compound, space group, theory, remark, result, lab value
LaYTe3, Pnma, r2SCAN+rVV10, -, mass per unit volume 6.33 g/cm3; energy relative to the most stable decomposition products -2 meV/atom; cohesive energy (E_coh) 5.00 eV atom⁻¹, -
orthorhombic CsF6InMg, Imma, DFT-r2SCAN, -, magnetic moment 0.00 μB per atom, -
tetragonal Bi2ClO4Tb, P4/mmm, DFT-r2SCAN, 4f moments left out, magnetic moment 0.00 μB per atom, -
orthorhombic F3KO2Tl2, Cmcm, DFT-PBE, -, magnetic moment 0.00 μB per atom, -
orthorhombic B4NpOs, Cmmm, DFT-r2SCAN, -, computed band gap 0.00 eV, -
tetragonal AlH4ISr, P4/n, "PBEsol, at the ground state's structure", -, estimated depth of the Ce³⁺ 5d level below the conduction band edge 1.79 eV, -
trigonal PtS4Zr, P-3m1, r2SCAN+rVV10, -, mass per unit volume 5.54 g/cm3; energy relative to the most stable decomposition products 22 meV/atom; cohesive energy (E_coh) 5.18 eV atom⁻¹, -
(10-12) hexagonal Cu2Th surface, P6/mmm, DFT-PBE, -, γ_surf 1.33 J/m², -
Ge3Si2Te5, Cm, r2SCAN+D4, -, formation energy from the elements 0.07 eV atom⁻¹, -
orthorhombic As2P12SnZn, Pnma, DFT-HSE06, -, computed band gap 1.63 eV, -
rock-salt RbI, Fm-3m, DFT-HSE06, -, computed Eg (direct) 4.93 eV, band gap 6.1 eV (rocksalt)
"GaAs containing 10^20.55 Zn atoms/cm³, grown at 900 °C and anion richness 0.7 (0 = anion-poor, 1 = anion-rich)", -, our DFT code (r2SCAN), -, log10 of the hole concentration in cm⁻³ 20.55; log10 concentration at the solubility limit (at./cm³) 20.75; solute supersaturation Δμ -0.144 eV, -
monoclinic CoFeP4, P21/c, DFT-r2SCAN, the magnetic order is undecided, magnetic moment 0.00 μB per atom, -
orthorhombic PdY, Cmcm, DFT-r2SCAN, -, mass per unit volume 7.27 g/cm3; energy relative to the most stable decomposition products -62 meV/atom; cohesive energy (E_coh) 5.03 eV atom⁻¹; DOS(EF) 0.65 per eV per atom, -
Ni3Ge with 3% V substituted for Ge, -, "VASP (PBEsol), unrelaxed", -, anti-phase boundary (APB) energy on the primary slip plane 715 mJ/m²; γ_APB (cross-slip plane) 521 mJ/m²; solute-induced change in lattice parameter -0.114 %, -
hexagonal yttrium(III) nitride (YN), P63/mmc, DFT-r2SCAN, -, mass per unit volume 5.71 g/cm3; cohesive energy (E_coh) 6.05 eV atom⁻¹, "YN (Fm-3m): density 5.9 g/cm³, cohesive energy 1197 kJ/mol (heats of formation)"
(0001) rhombohedral K2Pt7 surface, R-3m, DFT-r2SCAN, -, WF 2.68 eV, -
"4H-SiC, doped with 10^20.52 cm⁻³ Al, grown at 2200 °C with anion share 1 and 10^−1 bar of hydrogen", -, our DFT code (r2SCAN), "hydrogen from H2 or its compound with the anion, whichever gives it the lower chemical potential", log10 of the hole concentration in cm⁻³ 20.52; log10 of the number of compensating elementary charges per cm³ 16.75; solute supersaturation Δμ -0.133 eV, -
rock salt rubidium chloride, Fm-3m, r2SCAN+rVV10, -, computed band gap 5.53 eV, band gap 8.2 eV (NaCl type)
(110) CsCl-type AgLa surface, Pm-3m, DFT-r2SCAN, -, γ_surf 0.81 J/m², -
tetragonal Ruddlesden-Popper Hf2O7Sr3, -, DFT-r2SCAN, -, computed band gap 4.25 eV, -
Li2MoO4, I-42d, DFT-r2SCAN, -, computed Eg (direct) 4.59 eV, -
Rh3B2Bi, P-6m2, r2SCAN+rVV10, -, average volume per atom 13.5 A^3/atom, -
tetragonal BaCuSb, P4/nmm, DFT-r2SCAN, -, computed band gap 0.00 eV, -
chalcopyrite zinc silicon diarsenide, I-42d, r2SCAN+rVV10, -, average volume per atom 21.2 A^3/atom, -
(001) orthorhombic Ga2Sc surface, Imma, DFT-PBE, -, γ_surf 1.08 J/m², -
monoclinic NaTaTe2, P21/m, r2SCAN+rVV10, -, average volume per atom 24.9 A^3/atom, -
rhombohedral C8Pb2Zr9, R-3m, DFT-r2SCAN, -, average volume per atom 15.1 A^3/atom, -
NaLi2Ag, P4/mmm, DFT (LDA), -, formation energy from the elements -0.09 eV atom⁻¹, -
Na2AlH5, C2/c, DFT-r2SCAN, -, average volume per atom 10.7 A^3/atom, -
tetragonal Ni2Pt2Rh, I4mm, DFT-r2SCAN, -, "lowest energy among non-FM spin configurations, referenced to FM 5 meV per magnetic atom", -
"GaP, doped with 10^19.3 cm⁻³ Be, grown at 1000 °C with anion share 0.5 and 10^−1 bar of hydrogen, annealed at 475 °C", -, our DFT code (r2SCAN), "in holes, at the solubility limit", base-10 logarithm of the doping limit per cm³ 20.29, -